First-principles data

Calculations on an Al₆As₅P(101̄0) slab (P31m) (18.1 Å film) with GGA-PBE yield an electron affinity of 3.83 eV.